First-principles data

- TaMo2O8 [Cm]: r2SCAN+U volume 16.1 Å³/atom
- Zn4Se3S [Pmm2]: r2SCAN+rVV10 volume 21.6 Å³/atom